DFT results

According to a fit to the RPA's screening (on r2SCAN's bands), AgPbZrVO6 (R3m) has an inverse screening length of 1.41 Å⁻¹.
At the a fit to the RPA's screening (on r2SCAN's bands) level, double perovskite Sr2MgTeO6 (I4/m) shows an inverse screening length of 1.47 Å⁻¹.
At the a fit to the RPA's screening (on r2SCAN's bands) level, KHgAuSnTe4 (C2) shows an inverse screening length of 1.10 Å⁻¹.
At the a fit to the RPA's screening (on r2SCAN's bands) level, Mg2TeSe (P63/mmc) shows an inverse screening length of 1.20 Å⁻¹.
According to a fit to the RPA's screening (on r2SCAN's bands), SnGeSi2 (I-42d) has an inverse screening length of 1.19 Å⁻¹.